First-principles data

the aqueous cleavage of the Si-O bond of Si(OH)2-O in the ring Si(OH)2O(SiH2O) (a cluster model of strained SiO2) by water (helped by H3PO4), 3 further explicit waters, etchant at 1 mol/L, associative path | LC-ωPBE-D3(BJ)/SMD//B3LYP-D4 (remark: this method missed its lab check; the change with temperature is unreliable) | log10 of the per-bond transition state theory rate in s⁻¹ at 80 °C in 1 M etchant: 5.7 | log10 of the per-bond transition state theory rate in s⁻¹ at 160 °C in 1 M etchant: 5.1
R-type MoSe₂ homobilayer with AbA BcB stacking, εxx = εyy = -4%, atomic planes listed from the bottom, A/B/C for anions and a/b/c for cations | DFT-LDA (remark: not checked against measurements) | interlayer distance between facing atomic planes: 3.140 Å | electrostatic potential of the top vacuum region relative to the bottom one: -47.0 mV | interlayer shear phonon frequency with the layers treated as rigid: 18.3 1/cm | layer-breathing mode (LBM) frequency for rigid layers: 28.2 1/cm | VB1–VB2 splitting at K: 52 meV | ⟨φ⟩_top − ⟨φ⟩_bottom (layer averages of the electrostatic potential at the atoms): -42.6 mV
anatase TiO₂, Cuᵢ | r2SCAN meta-GGA | Bader charge on Cu for defect charge state q = +3: 1.30 e | Bader charge on Cu for defect charge state q = +2: 1.14 e | Bader charge on Cu for defect charge state q = +1: 0.82 e
BaPd₂Bi₂ (P2₁/m), structure optimized with r2SCAN, axes chosen so that c > a > b | LAK + Boltzmann transport with a constant mean free path (remark: the same calculation in r2SCAN missed its lab check; without dispersion, so weakly bound layers or chains may lie too far apart; so anisotropic that a polycrystal's value can lie far from the mean) | ordinary RH at 295 K (low-field limit, directional average, negative if electron-like): 0.380 ×10⁻¹⁰ m³/C
OH/H-terminated Si(100)-(2×1) (one of each per dimer, all OH on the same side of the dimer row), surface O atom (bonded to H and Si, and to Zr of the adsorbate; level with the adsorbate-free surface's top heavy atom; one of 2 alike) beside intact adsorbed ZrCl4, 0.85 nm⁻² coverage | r²SCAN+rVV10 | d(O–H): 0.97 Å | d(O–Si): 1.70 Å | bond length between surface O and adsorbate Zr: 2.39 Å
bare (0001) surface of β-Si₃N₄, band of the antisymmetric Si-N stretch of N bonded to Hf and two Si (3 modes per cell) at the reacting site after the step HfCl4 → HfCl3* + Cl*, supercell cross-section 1.5 nm² | DFT (PBEsol) (remark: not checked against measurements; the product may have lower forms) | infrared intensity I⊥ (per cell, field perpendicular to the surface plane): 50 km/mol
aqueous conversion of [Hf(O2)(OH)4(H2O)]²⁻ (distorted pentagonal bipyramidal, singlet, ligand bound by 2 O) to [Hf(HO2)(OH)5]²⁻ (octahedral, singlet, ligand bound by 1 O, protonated at O), balanced by liquid water; ligand, in any protonation state: peroxide | ωB97M-V/SMD//B3LYP-D4 with no outer waters (remark: not checked against measurements) | standard Gibbs free energy change at 25 °C: 1.1 kJ/mol
splitting of adsorbed SiH₂Br₂ into adsorbed SiHBr₂ and one hydrogen adatom on the silicon-terminated (10-11) plane of hexagonal MoSi₂ | harmonic transition-state theory on rev-vdW-DF2 (remark: this method missed its lab check on barriers; the saddle is mainly another motion than the bond's breaking; further bonds break past the saddle) | log10 of the forward rate constant in s⁻¹ at 200 °C: 9.9 | log10 of the forward rate constant in s⁻¹ at 300 °C: 10.3 | log10 of the forward rate constant in s⁻¹ at 400 °C: 10.5 | base-10 logarithm of the reactive sticking coefficient at 300 °C: -2.1
the reactant complex of the gas-phase abstraction Co(tmeda)Cl2 + H → Co(CH3N(CH2)CH2CH2N(CH3)CH3)Cl2 + H2, triplet; tmeda: tetramethylethylenediamine | ωB97X-D3(BJ) | entropy relative to the separated reactants at 298 K and 1 bar: -115.2 J/(mol K) | r(Co–H) for the extra bond linking the two reactants: 1.45 Å | Mayer bond order for the additional inter-reactant Co-H bond: 0.80 | Hirshfeld charge of the first reactant fragment: 0.01 e | integrated spin density on the atoms of reactant 1: 2.17
Be-Ti co-doped wurtzite AlN with 25% Be and 25% Ti on the cation sites, zero external stress, random alloy modelled by one Al₂₄Be₁₂Ti₁₂N₄₈ SQS | r²SCAN+rVV10 | density (ρ): 3.436 g cm⁻³ | effective IR-active phonon frequency for E ⊥ c: 604 1/cm | effective frequency of polar phonons polarized along c: 314 1/cm
reaction SiH3OC(CH3)(CHC(CH3)(O))* → SiH2OC(CH3)(CHC(CH3)(O))* + H* on Sc/Si-terminated ScSi(010) (axes c < a < b) | r²SCAN+rVV10//rev-vdW-DF2 (remark: the same calculation in rev-vdW-DF2 missed its lab check; the program warned about an electronic state; a lower, chelated state may have been missed; it probably has a faster way to split) | ETS − EIS, with the adsorbed reactant as initial state: 0.52 eV
gas-phase dissociation MoMeF → MoF + CH3 | ωB97M-V//ωB97X-D3(BJ) (remark: not checked against measurements) | bond cleavage energy at 0 K: 2.44 eV
the gas-phase ligand exchange Cu(acac)2 + AlH3 → CuH(acac) + AlH2(acac), acac: acetylacetonate | r²SCAN-D4//ωB97X-D3(BJ) (remark: not checked against measurements) | molar reaction enthalpy ΔrH at T = 298 K: -110.2 kJ/mol
the reaction Ti(CH3CH(CH3)O)2(NH)* → Ti(CH3CH(CH3)O)2* + NH* on N/Ti-terminated TiN(100) | harmonic transition-state theory on optB88-vdW//rev-vdW-DF2 (remark: the same calculation in rev-vdW-DF2 missed its lab check on barriers) | log10 of the forward rate constant in s⁻¹ at 200 °C: -12.6 | log10 of the forward rate constant in s⁻¹ at 300 °C: -8.3 | log10 of the forward rate constant in s⁻¹ at 400 °C: -5.3 | log10 of the backward rate constant in site⁻¹ s⁻¹ at 300 °C and unit coverages: 6.4
gas-phase dissociative ionization e⁻ + SiH3(dmae) → SiH3⁺ + dmae + 2 e⁻, dmae: 2-dimethylaminoethoxo | B2GP-PLYP-D3(BJ)//ωB97X-D3(BJ) (remark: not checked against measurements) | thermochemical threshold at 0 K: 12.80 eV
gas-phase bond cleavage in WCl₂(OH)⁻ yielding WCl(OH) + Cl⁻ | ωB97M-V//ωB97X-D3(BJ) (remark: not checked against measurements; a ground state's spin is unsure) | energy change on dissociation at 0 K: 1.80 eV
amorphous SiO₂ with 4.1 OH/nm², reaction [C2H3O2]* + Mo(PhEt)2 → [C2H3O2]Mo(PhEt)* + PhEt (Mo(PhEt)2 = bis(ethylbenzene)molybdenum) at a full inhibitor layer of acetic acid (bound by AcOH + OH* → C2H3O2* + H2O; 3.4 per nm²), simulation cell cross-section 1.45 nm² | optB88-vdW//r²SCAN+rVV10 (remark: not checked against measurements; one patch of a glass that a learned potential made; the separated products may be too high; the slab has a lower form) | reaction energy from the separated reactants to the separated products: 0.73 eV
the reaction TiCpCl3* → TiCl3* + (Cp)* on Si-terminated C54-TiSi2(111) | harmonic transition-state theory on RPBE//rev-vdW-DF2 (remark: the surface itself rearranges; DFT didn't follow the whole path) | log10 of the backward rate constant in site⁻¹ s⁻¹ at 300 °C and unit coverages: 1.0
isolated neutral Pd–Xe atom pair, lowest-lying state found, unrestricted orbitals | scalar-relativistic r²SCAN | net number of unpaired spins at a separation of 1 Å: 0.00 | net number of unpaired spins at a separation of 1.1 Å: 0.00 | net number of unpaired spins at a separation of 1.2 Å: 0.00 | net number of unpaired spins at a separation of 1.3 Å: 0.00 | net number of unpaired spins at a separation of 1.4 Å: 0.00 | net number of unpaired spins at a separation of 1.5 Å: 0.00
gas-phase EI fragmentation pathway ReBr₂ + e⁻ → ReBr + Br⁺ + 2e⁻ | ωB97M-V//ωB97X-D3(BJ) (remark: not checked against measurements; a ground state's spin is unsure) | thermochemical threshold at 0 K: 15.74 eV
α-Al₂O₃ (R-3c), N_O-N_O associate, charge +2, spin 1, about C1 symmetry, nucleus: Al with 5 O at 1.85 to 1.97 Å and 1 N at 2.01 Å, 2.79 Å from the atom with the most spin | r²SCAN on HSE06 geometries (remark: the isotropic part lacks core polarization) | isotropic ²⁷Al HFCC: 27.6 MHz | b(²⁷Al) = (A∥ − A_iso)/2: 4.02 MHz
NiAl(110) (clean surface), reaction aniline → NHPh* + H* (by N-H scission), simulation cell cross-section 0.92 nm² | r²SCAN+rVV10 (remark: not checked against measurements) | ΔEr for forming the adsorbed products from the non-interacting reactants: -0.97 eV
α-AlF₃(01-12) at its fivefold-coordinated site, ligand transfer F* + BBr3 → Br* + BFBr2, which hands Br to a top Al atom (originally bonded to 5 F), 1.92 nm^2 surface supercell | HSE06-D3(BJ)//r²SCAN+rVV10 (remark: not checked against measurements; the ligand ends on another atom) | reaction energy from the separated reactants to the separated products: -0.36 eV | product desorption energy: 0.96 eV
amorphous In-Ga-Zn-O (In:Ga:Zn = 3:1:2), O atom (of a hydroxyl; neighbours In at 2.11 Å (which has 5 O), In at 2.14 Å (6 O); H at 0.988 Å; 0.99 Å from the defect) at interstitial H (charge +1; as a hydroxyl; nearest metals In at 2.4 Å, In at 2.6 Å, In at 2.8 Å, In at 2.9 Å and In at 3.4 Å), 1 eV smearing, energy calibration from the experimental ZnO peak position | r²SCAN with a full core hole (remark: not checked against measurements; a learned potential made the glass) | O K-edge XANES peak cross-section (only peak): 1.13 Mb